Calculated properties

At the DFT-PBEsol level, Li2PdIn [F-43m] shows an energy of formation of -0.49 eV/atom.
At the DFT-PBEsol level, monoclinic Ag2Ga2SSe3 [No. 5] ((001) in-plane biaxial strain of -0.8%) shows a lowest optical phonon at the zone centre (negative if imaginary) of 21.81 cm⁻¹.